First-principles data

amorphous InGaZnO4 with a low mass density of 5.53 g cm⁻³, O atom (bonded to 3 In and 1 Zn; 3.84 Å from the defect) at an O vacancy (charge 0; the missing O was bonded to 2 In and 1 Ga; nearest metals Ga at 1.2 Å, In at 1.8 Å, In at 2.6 Å, Ga at 3.3 Å and Zn at 3.6 Å)
functional: DFT (r2SCAN)
remark: such values missed their lab check; a learned potential made the glass
quadrupole coupling C_Q of ¹⁷O: 2.47 MHz
field-gradient asymmetry η: 0.10